compound & symmetry & case & method & n_BSE(589 nm) & expt. \\
\hline
Ba2MgSe2I2 & #139 & - & HSE06+BSE & 2.454 & - \\
MgAl2HfO6 & #146 & using the MgGa2HfO6 cell parameters & HSE06+BSE & 1.982 & - \\
rock salt MgSe & #225 & (001) plane strained biaxially by -3%, remaining dimensions unchanged & G0W0+BSE & 2.725 & unstrained MgSe (rock salt, Fm-3m): refractive index 2.44 (at 589 nm) \\
MgZn2S3 & #156 & using the MgZn2Se3 cell parameters & HSE06+BSE & 2.567 & - \\
ZrGeO4 & #31 & using the TiGeO4 cell parameters & HSE06+BSE & 2.089 & - \\
SrAlInSnO6 & #146 & (11-20) plane strained biaxially by +2%, remaining dimensions unchanged & HSE06+BSE & 1.959 & - \\
Lu5YO9 & #156 & - & HSE06+BSE & 2.143 & - \\
SrSc2O4 & #40 & (010) plane strained biaxially by -0.5% & HSE06+BSE & 1.954 & - \\
MgCu2SiS4 & Pmn21 & - & HSE06+BSE & 2.604 & - \\
NaLaSnO4 & #129 & - & G0W0+BSE & 1.989 & - \\
AlN & F-43m & +3.38% shear strain between [110] and [001] & G0W0+BSE & 2.235 & unstrained AlN (P63mc): refractive index 2.15 (at 413.3 nm) \\
RbY2InS4 & #187 & (11-20) plane strained biaxially by -1% & HSE06+BSE & 2.813 & - \\
AlBN2 & P3m1 & -1% biaxial strain in the (0001) plane & HSE06+BSE & 2.265 & - \\
HfO2 & Pca21 & -2% biaxial strain in the (100) plane & HSE06+BSE & 2.249 & unstrained HfO2 (phase not stated): refractive index 2.08 (at 480 nm) \\
CdSc2O4 & #111 & using the CdGa2O4 cell parameters & HSE06+BSE & 2.023 & - \\
BaSrAl4S4Se4 & #21 & P = 6 GPa & HSE06+BSE & 2.542 & - \\
BaPbHf2O6 & #44 & - & HSE06+BSE & 2.395 & - \\
two-layer pseudowollastonite (CaSiO3) & - & +2.4% strain applied along the [001] axis & HSE06+BSE & 1.717 & unstrained CaSiO3 (pseudowollastonite, C2/c): refractive index 1.611 (at 589 nm) \\
CsRbLa2O4 & #187 & (0001) plane strained biaxially by +3% & HSE06+BSE & 2.064 & - \\
ScAl3N4 & Amm2 & - & G0W0+BSE & 2.333 & - \\
HfSnGe2O8 & #44 & - & HSE06+BSE & 2.055 & - \\
Sr2GeO4 & #139 & (001) plane strained biaxially by +1% & HSE06+BSE & 2.047 & - \\
SrSi4O9 & #5 & - & G0W0+BSE & 1.733 & - \\
Mg2ZnO3 & #139 & ε = +2.4% along [110], all other strain components zero & G0W0+BSE & 1.878 & - \\
KNaBa2Br6 & #146 & (0001) plane strained biaxially by +1.5% & G0W0+BSE & 1.739 & - \\
Li2PbGeSeS3 & #8 & - & G0W0+BSE & 3.083 & - \\
HfSn2GeO8 & Immm & - & HSE06+BSE & 2.054 & - \\
Ga3BN4 & #215 & - & HSE06+BSE & 2.366 & - \\
Ba2H2O2ClBr & #156 & - & HSE06+BSE & 1.850 & - \\
Ca3ZnO4 & #65 & -0.8% strain applied along the [001] axis & HSE06+BSE & 2.099 & - \\
α-PbO2-type SnO2 & - & (001) plane strained biaxially by +0.8% & HSE06+BSE & 2.121 & unstrained SnO2 (rutile, P42/mnm): refractive index 2.006 \\
SrAl2S4 & #97 & (110) plane strained biaxially by +1.6% & G0W0+BSE & 2.201 & - \\